Computed values

| crystal | functional | remark | E_act vs. separately adsorbed reactants [eV] |
|---|---|---|---|
| CH3C(O)NCH* + O* -> CH3C(O)NC* + OH* on Ru (0001) | r2SCAN+rVV10//rev-vdW-DF2 | the same calculation in rev-vdW-DF2 missed its lab check | 1.82 |
| reaction H2* + F* → HF* + H* on Mo(111) | RPBE//rev-vdW-DF2 | only an estimate, as no saddle converged | 0.67 |